DFT results

DFT-r2SCAN run on amorphous InGaZnO4 quenched at 270 K/ps, O atom (neighbours Ga at 1.85 Å (which has 4 O), Zn at 2.00 Å (4 O), Zn at 2.08 Å (5 O), Zn at 2.28 Å (5 O); H at 2.00 Å; 2.0 Å from the defect) at interstitial H (charge 0; as H on metal; nearest metals Zn at 1.8 Å, Ga at 2.3 Å, Zn at 2.4 Å, Ga at 2.5 Å and Ga at 3.3 Å) (remark: a learned potential made the glass; the structure isn't a minimum in HSE06; this form is never the stable one in HSE06) finished: ¹⁷O isotropic hfcc = -70.0 MHz, smallest-magnitude principal value of the ¹⁷O hyperfine tensor = -48.0 MHz, ¹⁷O HFC tensor principal value of intermediate magnitude = -48.0 MHz, principal ¹⁷O HFCC (largest in magnitude) = -114 MHz